We ran PBEsol ΔSCF on r²SCAN+rVV10 geometries on a surface Ni atom (bonded to 8 Ni; level with the surface's top heavy atom; one of 16 alike) of clean (100) surface of nickel (remark: its calibration, in a metal, may not carry over; about the mean of a spin-split line) and found that its core-level Ni 2p3/2 binding energy (from the Fermi level, calibrated to one measured line) is 851.53 eV.